Computed values

[HSE12] Nb3Ru4Cu (I4/mmm, #139): theoretical band gap = 0.00 eV
[DD-RSH-CAM] Rb2Li2PbO4 (C2/m, #12): theoretical band gap = 4.33 eV
[r2SCAN0] Ga4PAs2Sb (P-4m2, #115): theoretical band gap = 1.96 eV
[HISS] ScZnGaAl (Pmmm, #47): theoretical band gap = 0.00 eV
[GW (G0W0 from HSE06)] SrCaAuP (F-43m, #216): theoretical band gap = 0.97 eV
[MS2] In2SbSe (P4/mmm, #123), on the lattice of In2SbTe: theoretical band gap = 0.00 eV
[DFT-HSE06] Sn6SiGe3 (R3m, #160): theoretical band gap = 0.00 eV
[r2SCAN+SOC] TiV2C2 (Immm, #71): theoretical band gap = 0.00 eV
[M06-SX] YInCu2O4 (P-6m2), 2 + 2 superlattice: theoretical band gap = 2.22 eV
[DFT-HSE06] Ti2Mo2C3N (Cmmm, #65): theoretical band gap = 0.00 eV
[HSE12] Na2PbCdCl6 (R3), +1.5% uniaxial strain along [1-100], other dimensions held: theoretical band gap = 4.88 eV
[TASK] Mg2ZnCdSn2O8 (Imm2, #44): theoretical band gap = 3.41 eV
[DFT-HSE06] CaPdCuP2 (I-4m2, #119): theoretical band gap = 0.00 eV
[DFT-HSE06] K3ZnF6 (P-1, #2), +3% biaxial strain in the (001) plane, other dimensions held (remark: doubtful: a missing or small moment may come from starting with too little spin, or none): theoretical band gap = 0.00 eV
[DFT-HSE06] Ag2Al (P-62m, #189): theoretical band gap = 0.00 eV
[DFT-HSE06] KCdSbBr5Cl (P1, #1): theoretical band gap = 3.80 eV